Within HSE06, a-As₂₇Te₅₉.₉Se₁₃.₁ (remark: a learned potential made the glass) is found to have a theoretical E_g (without band tails) of 1.45 eV.
amorphous Ta74Al16Zr10 oxide was studied in r2SCAN with HSE06's shift (remark: a learned potential made the glass), where its theoretical Tauc gap equals 4.81 eV and its refractive index at a wavelength of 633 nm equals 2.024.
amorphous 46ZnO–23SnO₂–17GeO₂–14WO₃ (mol%) was studied in r²SCAN (remark: a learned potential made the glass), where its ε_s equals 12.8.
Within r2SCAN+rVV10, amorphous Hf57Al43 oxynitride with 22% N (remark: a learned potential made the glass) is found to have a ρ of 7.436 g/cm³, an elastic modulus of 158 GPa, an average cation coordination number of 5.44, an average bond length of 2.018 Å and a ΔE_f of -3.04 eV/atom.
amorphous In19Ge10Te65S6 was studied in r2SCAN+rVV10 (remark: a learned potential made the glass), where its ρ equals 5.579 g/cm³, its elastic modulus equals 23.6 GPa, its average coordination number Z equals 2.93, its average bond length equals 2.770 Å and its ΔE_f equals -0.138 eV/atom.
Within r²SCAN, amorphous 52.8Al₂O₃–42.5HfO₂–4.7Y₂O₃ (mol%) (remark: a learned potential made the glass) is found to have an ε_s of 12.6.
Within r2SCAN with HSE06's shift, amorphous Hf38Zr29La21Mg12 oxynitride with 40% N (remark: a learned potential made the glass) is found to have a theoretical Tauc gap of 3.28 eV and a refractive index at a wavelength of 633 nm of 2.374.
Within r2SCAN with HSE06's shift, a-Si₀.₅₃Ca₀.₃₆La₀.₁₁O₀.₆₆₅N₀.₆₁₄ (remark: a learned potential made the glass) is found to have a theoretical Tauc gap of 4.19 eV and a refractive index at a wavelength of 633 nm of 1.903.
amorphous 48.8ZnO–13.1In₂O₃–26.2SnO₂–11.9Al₂O₃ (mol%) was studied in r²SCAN (remark: a learned potential made the glass), where its ε_s equals 14.2.
amorphous 35.3HfO₂–17.6In₂O₃–23.5SnO₂–23.5ZnO (mol%) was studied in r2SCAN+rVV10 (remark: a learned potential made the glass), where its ρ equals 7.474 g/cm³, its elastic modulus equals 118 GPa, its average cation coordination number equals 5.60, its average bond length equals 2.092 Å and its ΔE_f equals -2.38 eV/atom.
amorphous 35.1In₂O₃–33.8ZnO–17.6ZrO₂–13.5GeO₂ (mol%) was studied in r2SCAN with HSE06's shift (remark: a learned potential made the glass), where its refractive index at a wavelength of 633 nm equals 2.071.
amorphous 50.4Nb₂O₅–17.6Ta₂O₅–31.9TiO₂ (mol%) was studied in r2SCAN with HSE06's shift (remark: a learned potential made the glass), where its theoretical Tauc gap equals 4.21 eV and its refractive index at a wavelength of 633 nm equals 2.141.
Within r²SCAN, amorphous In72Ga21Ge7 oxide (remark: a learned potential made the glass) is found to have an ε_s of 14.6.
Within r2SCAN+rVV10, amorphous 42.9Al₂O₃–37.1ZrO₂–20MgO (mol%) (remark: a learned potential made the glass) is found to have a ρ of 3.868 g/cm³, an elastic modulus of 144 GPa, an average cation coordination number of 5.12, an average bond length of 1.943 Å and a ΔE_f of -3.31 eV/atom.
Within r2SCAN with HSE06's shift, amorphous 40.2Al₂O₃–17.3B₂O₃–25.2BaO–17.3SiO₂ (mol%) (remark: a learned potential made the glass) is found to have a theoretical Tauc gap of 6.14 eV and a refractive index at a wavelength of 633 nm of 1.603.
a-Sb₄₀Te₅₂S₈ was studied in r2SCAN with HSE06's shift (remark: a learned potential made the glass; this method failed a lab check: Tauc gap, between like materials), where its theoretical Tauc gap equals 0.767 eV.
Within r²SCAN, amorphous 69TiO₂–31ZrO₂ (mol%) (remark: a learned potential made the glass) is found to have an ε_s of 28.8.
Within r2SCAN with HSE06's shift, amorphous Ti60Zr28Mg12 oxide (remark: a learned potential made the glass) is found to have a theoretical Tauc gap of 4.19 eV and a refractive index at a wavelength of 633 nm of 2.290.
a-Hf₀.₄₃Al₀.₃₇Zr₀.₂O₁.₁₂₅N₀.₄₆ was studied in r2SCAN with HSE06's shift (remark: a learned potential made the glass), where its theoretical Tauc gap equals 3.63 eV and its refractive index at a wavelength of 633 nm equals 2.178.
Within r2SCAN+rVV10, amorphous Zr57Si26Hf17 oxide (remark: a learned potential made the glass) is found to have a ρ of 5.380 g/cm³, an elastic modulus of 125 GPa, an average cation coordination number of 5.76, an average bond length of 2.034 Å and a ΔE_f of -3.46 eV/atom.
Within r2SCAN with HSE06's shift, a-As₂₆Ge₂₀Se₅₄ (remark: a learned potential made the glass; this method failed a lab check: Tauc gap, between like materials) is found to have a theoretical Tauc gap of 1.50 eV.
Within r2SCAN+rVV10, amorphous 35.6Al₂O₃–51.9SiO₂–12.6La₂O₃ (mol%) (remark: a learned potential made the glass) is found to have a ρ of 3.475 g/cm³, an elastic modulus of 90.8 GPa, an average cation coordination number of 4.67, an average bond length of 1.917 Å and a ΔE_f of -3.23 eV/atom.
a-Si₈₈H₁₂ (2.144 g/cm3) was studied in r²SCAN (remark: a learned potential made the glass), where its ε_s equals 14.2.
amorphous As22In17S49Se12 was studied in r2SCAN with HSE06's shift (remark: a learned potential made the glass), where its refractive index at a wavelength of 1550 nm equals 2.559.